First-principles data

We ran DD-r2SCAN on a nearest-neighbor Ge$_{\mathrm{Si}}$–Va$_{\mathrm{O}}$ pair in quartz (silica) (P3$_2$21) (total magnetic moment 1 μB for q = +1 and 0 μB for q = 0, metastable configuration at q = +1) (remark: one charge is never the lowest (negative U); one vibration describes it poorly; such values missed their lab check) and found that its S$_{HR}$ in charge state +1, from the geometry of charge state 0 is 46, its ħω_eff, charge state q = +1, along the +1/0 configuration coordinate is 52 meV, its S$_{HR}$ in charge state 0, from the geometry of charge state +1 is 86, its ħω_eff, charge state q = 0, along the +1/0 configuration coordinate is 38 meV and its emission linewidth at 0 K for hole capture by the 0 charge state is 0.56 eV.